Formula & Symmetry & System & Method & Density of states within about 0.2 eV of the Fermi energy [states/eV per atom] \\
\hline
tetragonal Al$_{4}$RhScSn & P4/mmm & at the lattice parameters of ScRhGaAl$_{4}$ & LDA & 0.308 \\